Calculations on Bi3AsS3 (P21/m) with r2SCAN yield a Debye temperature from elastic wave velocities of 158.1 K.
With PBEsol, we obtain for SrZn<sub>2</sub>YTe<sub>4</sub> (#10) a Debye temperature from elastic wave velocities of 181.8 K.
Calculations on Nb<sub>2</sub>Rh<sub>2</sub>TlSb (#122) with r2SCAN yield a Debye temperature from elastic wave velocities of 307.8 K.
With r2SCAN, we obtain for YC<sub>2</sub> (#15) a Debye temperature from elastic wave velocities of 443.5 K.
With HSE06, we obtain for Al<sub>6</sub>N<sub>5</sub>P (#146) a Debye temperature from elastic wave velocities of 840.9 K.
With PBEsol, we obtain for SrSnS<sub>3</sub> (#63) a Debye temperature from elastic wave velocities of 301.7 K.
With PBEsol, we obtain for Hf<sub>2</sub>NbIn (#63) a Debye temperature from elastic wave velocities of 252.4 K.
Calculations on HfTi<sub>2</sub>PdNi<sub>3</sub>P<sub>4</sub> (#6) (at the lattice parameters of HfTi<sub>2</sub>PdNi<sub>3</sub>As<sub>4</sub>) with r2SCAN yield a Debye temperature from elastic wave velocities of 406.4 K.